DFT results

In2BN3 [P6_3mc] / PET-OMat-S (machine-learned potential) / frequency of the lowest Γ-point optical mode (negative values denote imaginary frequencies) -238.5 cm-1